DFT results

DFT-r2SCAN predicts that an O atom (bonded to 2 In and 2 Zn; 3.79 Å from the defect) at interstitial H (charge +1; as a hydroxyl; nearest metals In at 2.5 Å, Zn at 2.5 Å, Zn at 2.5 Å, Ga at 2.9 Å and In at 3.2 Å) in amorphous InGaZnO_x (In/Ga/Zn molar ratio 1/1/2) (remark: such values missed their lab check; a learned potential made the glass) has a nuclear quadrupole coupling constant C_Q of ¹⁷O of 2.38 MHz and an EFG tensor asymmetry of 0.45.
HSE06 on r2SCAN geometries gives an O atom (bonded to 2 In and 1 Ga; to 3 In and 1 Ga without the defect; 2.87 Å from the defect) at an O vacancy holding one H (charge -1; as H on metal; the missing O was bonded to 2 In and 1 Ga; nearest metals In at 1.6 Å, In at 2.0 Å, In at 2.9 Å, In at 3.5 Å and Ga at 3.5 Å) in reduced-density amorphous InGaZnO<sub>4</sub> (ρ = 5.24 g cm⁻³) (remark: such values missed their lab check; a learned potential made the glass; metals trap two of the electrons, and in HSE06 such forms are almost never as stable as charge +1) a nuclear quadrupole coupling constant C_Q of ¹⁷O of 4.69 MHz.
HSE06 on r2SCAN geometries gives an O atom (neighbours Zn at 1.86 Å (which has 3 O), Zn at 1.90 Å (4 O), Zn at 1.94 Å (4 O); 2.72 Å from the defect) at an O vacancy holding one H (charge -1; as H on metal; the missing O was bonded to 1 In, 1 Ga and 1 Zn; nearest metals Ga at 2.1 Å, Zn at 2.3 Å, Zn at 3.1 Å, In at 3.4 Å and Zn at 3.5 Å) in amorphous InGaZnO_x (In/Ga/Zn molar ratio 1/3/6) (remark: such values missed their lab check; a learned potential made the glass; it may ionize in a larger cell; metals trap two of the electrons, and in HSE06 such forms are almost never as stable as charge +1) a nuclear quadrupole coupling constant C_Q of ¹⁷O of 4.48 MHz and an EFG tensor asymmetry of 0.23.
DFT-r2SCAN predicts that an O atom (bonded to 2 In, 1 Ga and 1 Zn; 3.86 Å from the defect) at an O vacancy (charge +2; the missing O was bonded to 4 In; nearest metals In at 2.2 Å, In at 2.4 Å, In at 2.4 Å, In at 2.4 Å and Zn at 3.6 Å) in amorphous InGaZnO_x (In/Ga/Zn molar ratio 5/1/3) (remark: such values missed their lab check; a learned potential made the glass) has a nuclear quadrupole coupling constant C_Q of ¹⁷O of -2.59 MHz and an EFG tensor asymmetry of 0.65.
LAK on r2SCAN geometries gives an O atom (bonded to 1 In and 3 Zn; 3.05 Å from the defect) (the higher in coupling of 2 such) at an O vacancy (charge 0; the missing O was bonded to 1 In and 3 Zn; nearest metals Zn at 1.4 Å, Zn at 1.8 Å, In at 2.0 Å, Zn at 2.5 Å and Zn at 3.1 Å) in amorphous In-Zn-O with In:Zn = 1:3 (remark: such values missed their lab check; a learned potential made the glass; the structure isn't a minimum in HSE06) a nuclear quadrupole coupling constant C_Q of ¹⁷O of 2.04 MHz.
LAK on r2SCAN geometries gives an O atom (bonded to 2 In and 1 Zn; 2.95 Å from the defect) at an O vacancy (charge 0; the missing O was bonded to 1 In, 1 Ga and 1 Zn; nearest metals Ga at 1.6 Å, Zn at 1.6 Å, In at 2.0 Å, In at 3.5 Å and Ga at 3.6 Å) in amorphous InGaZnO_x (In/Ga/Zn molar ratio 2/1/2) (remark: such values missed their lab check; a learned potential made the glass) a nuclear quadrupole coupling constant C_Q of ¹⁷O of 4.37 MHz.
r2SCAN with semicore states predicts that an O atom (bonded to 1 In and 3 Zn at 1.96 to 2.15 Å) in amorphous In-Ga-Zn oxide (In:Ga:Zn = 5:1:6) (defect-free, quenched sample 4) (remark: such values missed their lab check; a learned potential made the glass) has a nuclear quadrupole coupling constant C_Q of ¹⁷O of -2.47 MHz.
LAK on r2SCAN geometries gives an O atom (bonded to 3 In and 1 Ga; 2.48 Å from the defect) at interstitial H (charge -1; as H on metal; nearest metals In at 1.8 Å, In at 2.0 Å, Ga at 2.8 Å, In at 3.1 Å and Zn at 3.2 Å) in amorphous In-Ga-Zn oxide (In:Ga:Zn = 2:2:1) (remark: such values missed their lab check; a learned potential made the glass; usually not the lowest form at this charge) a nuclear quadrupole coupling constant C_Q of ¹⁷O of -2.74 MHz.
LAK on r2SCAN geometries gives an O atom (bonded to 3 Ga at 1.86 to 2.03 Å) in amorphous InGaZnO_x (In/Ga/Zn molar ratio 1/2/1) (pristine structure from quench run 3) (remark: such values missed their lab check; a learned potential made the glass) a nuclear quadrupole coupling constant C_Q of ¹⁷O of 5.39 MHz.
DFT-r2SCAN predicts that an O atom (bonded to 2 In and 2 Zn; 3.18 Å from the defect) at an O vacancy holding one H (charge -1; as H on metal; the missing O was bonded to 1 In, 1 Ga and 2 Zn; nearest metals Zn at 1.6 Å, In at 1.6 Å, Zn at 2.1 Å, Zn at 2.4 Å and Ga at 2.9 Å) in amorphous InGaZnO_x (In/Ga/Zn molar ratio 1/1/4) (remark: such values missed their lab check; a learned potential made the glass; it may ionize in a larger cell; metals trap two of the electrons, and in HSE06 such forms are almost never as stable as charge +1) has a nuclear quadrupole coupling constant C_Q of ¹⁷O of 4.72 MHz and an EFG tensor asymmetry of 0.04.
LAK on r2SCAN geometries predicts that an O atom (bonded to 3 In and 1 Ga at 1.85 to 2.57 Å) in amorphous In-Ga-O with In:Ga = 3:1 (pristine structure from quench run 4) (remark: such values missed their lab check; a learned potential made the glass) has a nuclear quadrupole coupling constant C_Q of ¹⁷O of 2.23 MHz.
HSE06 on r2SCAN geometries predicts that an O atom (bonded to 3 In and 1 Zn; 3.91 Å from the defect) at an O vacancy (charge 0; the missing O was bonded to 3 In; nearest metals In at 2.0 Å, In at 2.1 Å, In at 2.3 Å, In at 2.9 Å and Zn at 3.2 Å) in amorphous In-Ga-Zn oxide (In:Ga:Zn = 10:1:1) (remark: such values missed their lab check; a learned potential made the glass; it may ionize in a larger cell) has a nuclear quadrupole coupling constant C_Q of ¹⁷O of 2.36 MHz.